Simulation summary

At the DFT-PBEsol level, K₂PbSnAs₂ (P3m1) shows a lowest optical phonon frequency at Γ (imaginary shown as negative) of 31.79 cm⁻¹.
At the DFT-PBEsol level, Au2SiS3 (Cc) shows a mean atomic volume of 20.8 A^3/atom.
At the MEAM (force field) level, Co₂Fe₃ (C2/m) shows a lowest optical phonon frequency at Γ (imaginary shown as negative) of 97.85 cm⁻¹.
According to PET-OMat-S (machine-learned potential), RuCuNiAl3 (P3m1) has an E_f of -0.51 eV/atom.